Computed values

Q: What does TPSS give for TaSbO5 [Amm2] (remark: doubtful: it includes the strain energy of another functional's geometry)?
A: The ΔH_f is -2.05 eV per atom.